(010)-oriented MnCo₃Ga₂ surface (Cmmm), 5.9 Å thick film | SevenNet-0 (machine-learned potential) | surface formation energy: 1.3 J/m^2
CaYAuSn (F-43m), (110) surface, 12.9 Å film | LDA (remark: doubtful: it includes the strain energy of another functional's geometry) | surface formation energy: 0.9 J/m^2
(10-10)-oriented Hf₃RhPd₂Al₃ surface (P-62m), 12.4 Å thick film | PBEsol | surface formation energy: 2.2 J/m^2
(100)-oriented Y₂ScGe₂ surface (P4/mbm), 10.9 Å thick film | HSE06 (remark: doubtful: it includes the strain energy of another functional's geometry) | surface formation energy: 1.6 J/m^2